Cd1 Ge1 In2 O6 [R3], neutral Vac$_\text{In}$ center (site 1 of 2), 40-atom cell, chemical potentials of the pure elements; r2SCAN; energy of formation 8.5 eV
As1 B1 Nb2 [P6$_{3}$/mmc], Sn$_\text{As}$ center, 1 of 8 replaced; HSE06; density of states within about 0.4 eV of the Fermi energy 0.257 states/eV per atom